MgRh4Zn2Ge (P4/mmm), neutral antisite Zn on the Rh sublattice, 32-atom cell, chemical potentials of the pure elements by GAM (remark: doubtful: it includes the strain energy of another functional's geometry) → defect formation energy 1.09 eV
HfTa2NbC4 (Pmm2), neutral Ta vacancy (site 1 of 2), 32-atom cell, chemical potentials of the pure elements by DFT-r2SCAN (remark: doubtful) → defect formation energy 4.96 eV
cadmium diarsenide (I4122), Re substituting for Cd, 1 of 8 replaced by DD-r2SCANH (remark: doubtful: a hybrid seldom loses a moment, so this one has probably kept a false state from its start) → computed width of the largest electronic gap close to EF 0.473 eV, computed occupied-unoccupied gap 0.000 eV, net spin magnetisation per cell 0.000 Bohr magnetons, maximum spin magnetic moment on a single atom 0.000 Bohr magnetons [lab value: undoped CdAs2 (I4122): band gap = 1.0 eV (298 K)]
TaIr (I41/amd), (110) surface, 9.6 Å film by DFT-HSE06 → mean density of states in a window of roughly ±0.2 eV centred on EF 0.481 states/eV per atom
CsCl-type LiPb, In substituting for Pb, 1 of 16 replaced by PET-OMAD-S (machine-learned potential) → substitutional energy 0.03 eV
Sc3Ir2Cu (P4/mmm) by r2SCAN+SOC → mean density of states in a window of roughly ±0.4 eV centred on EF 0.435 states/eV per atom
(100) Ca2Pd2Bi surface (P4/mbm), slab thickness = 11.6 Å by PET-MAD-S 1.6 (machine-learned potential) → surface energy σ 0.85 J/m2
Ba2SrAu6 (P-31m) by DFT-r2SCAN → lattice constant a 8.326 angstrom, c-axis length 4.119 angstrom